First-principles data

* β-Si3N4(0001) substrate with reactive-site densities of 6.0 NH2/nm² and 6.0 NH/nm², reaction N-SiH2(NEt2)* + H → N-SiH2* + HNEt2 (ligand's removal by a hydrogen atom; following N-H* + SiH2(NEt2)2 → N-SiH2(NEt2)* + HNEt2; the grafted Si is bonded to one NH of the surface), surface supercell of 1.50 nm²: HSE06-D3(BJ)//r2SCAN+rVV10 (remark: not checked against measurements; the saddle covers only part of the step) energy barrier measured from the adsorbed state 0.47 eV, transition state energy with respect to the isolated reactants 0.47 eV
* SiO2(101) surface (α-cristobalite) bearing 4.9 OH/nm² as single silanols, reaction Al-O-H* + Hf(NMe2)4 → Al-O-Hf(NMe2)3* + HNMe2 (next cycle's ligand exchange; following O-H* + AlMe3 → O-AlMe2* + CH4 and then O-AlMe2* + H2O → O-AlMe(OH)* + CH4 and then O-AlMe(OH)* + H2O → O-Al(OH)2* + CH4; the grafted Al is bonded to one O and one OH of the surface), surface supercell of 1.63 nm²: ωB97M-V//r2SCAN+rVV10 (remark: r2SCAN+rVV10 missed its lab check on barriers; a barrierless path may exist; a higher saddle may lie on the way; a lower path may exist; other bonds change too) energy barrier measured from the adsorbed state 0.71 eV, transition state energy with respect to the isolated reactants -1.44 eV, reverse barrier from the adsorbed products 0.92 eV, overall activation energy, largest rise from any state to a later one, with desorption included 1.63 eV
* Si0.5Ge0.5(100)-(2×1) slab with every dimer atom bonded to a single F, etch step F2(g) → F (on a further Ge) + F (on a further Si), with the surface's Ge-Si parted (the first reaction of F2 near the Si-Ge back bond of (*Ge)SiF3; once the site has reacted with 2 F2), at a site where one Ge atom starts bonded to Si at 2.36, Ge at 2.43, Ge at 2.44, Ge at 2.45 Å, 1.22 nm² cell: HSE06-D3(BJ)//r2SCAN+rVV10 with a ωB97M-V cluster correction (remark: r2SCAN+rVV10 missed its lab check on barriers; another bond may react more easily; one random arrangement of the alloy; the saddle may be that of another motion) energy barrier from the adsorbed state 0.08 eV, TS energy relative to separated reactants 0.01 eV, reverse barrier 7.71 eV, overall activation barrier (maximum energy increase from any state to a subsequent one) 0.08 eV
* Si(111) terminated with one H per outermost Si atom, etch step (*Si)3SiH + Br2(g) → (*Si)3SiBr + HBr(g) (Br2 replacing H), cell area 1.15 nm²: HSE06-D3(BJ)//r2SCAN+rVV10 (remark: r2SCAN+rVV10 missed its lab check on barriers; a lower path may exist; other bonds change too; the products lie above the transition state; the saddle covers only part of the step) energy barrier from the adsorbed state 0.86 eV, TS energy relative to separated reactants 0.49 eV
* bare Si(001)-2×1 surface with one P atom occupying the closest equivalent top-layer position that has no bond to the site, reaction SiH4(g) → SiH3* + H* (dissociative adsorption) at the two atoms of one dimer (bare Si and bare Si), surface supercell of 2.36 nm²: RPBE//r2SCAN+rVV10 (remark: r2SCAN+rVV10 missed its lab check on barriers) energy barrier measured from the adsorbed state 0.28 eV, transition state energy with respect to the isolated reactants 0.32 eV, reverse barrier 2.07 eV, effective energy barrier (largest climb from any state to any later state on the path) 0.32 eV
* clean TiN(100) surface, etch step *NH + HF(g) → F (on 1 Ti) + *NH-H (HF splitting its H-F bond; once the site has reacted with 1 HF), cell area 1.16 nm²: r2SCAN+rVV10 (remark: not checked against measurements; a barrierless path may exist; a higher saddle may lie on the way) energy barrier from the adsorbed state 1.02 eV, TS energy relative to separated reactants -0.21 eV, reverse barrier 0.39 eV
* amorphous HfO2 with 6.7 F per nm², ligand transfer F* + SiBr4 → Br* + SiFBr3, which hands Br to a top Hf atom (originally bonded to 5 F and 1 O), 1.19 nm² cell: RPBE//r2SCAN+rVV10 (remark: r2SCAN+rVV10 missed its lab check on barriers; a higher saddle may lie on the way; one patch of a glass that a learned potential made; the barrier may be largely the molecule's release from another site; the surface is metastable, as it has a lower form) energy barrier from the adsorbed state 0.76 eV, TS energy relative to separated reactants 1.13 eV, reverse barrier from the adsorbed products 0.89 eV, overall energy barrier, desorption included (largest energy rise from any state to any later state) 1.13 eV